formula; functional; remark; hole barrier from the lower sheet into the upper [eV]
bilayer with PtTe₂ on top of W₀.₇₅Mo₀.₂₅Se₂; r2SCAN+rVV10 with HSE06 band edges; this method failed a lab check: barrier for holes; -0.800
bilayer with BN on top of MoTe₂; r2SCAN+rVV10 with HSE06 band edges; this method failed a lab check: barrier for holes; 1.67
bilayer with PtSe₂ on top of MoSTe; r2SCAN+rVV10 with HSE06 band edges; this method failed a lab check: barrier for holes; 0.916
bilayer with CdI₂ on top of WSe₂; r2SCAN+rVV10 with HSE06 band edges; this method failed a lab check: barrier for holes; 1.43
bilayer with Bi₂Te₃ on top of MoTe₂; r2SCAN+rVV10 with HSE06 band edges; "unreliable, as it has next to no gap; this method failed a lab check: barrier for holes"; 0.498
bilayer with BN on top of PdS₂; r2SCAN+rVV10 with HSE06 band edges; this method failed a lab check: barrier for holes; 0.552
CaFI on MoSi2N4; r2SCAN+rVV10 with HSE06 band edges; this method failed a lab check: barrier for holes; 1.08
bilayer with PtSSe on top of WTe₂; r2SCAN+rVV10 with HSE06 band edges; this method failed a lab check: barrier for holes; 1.21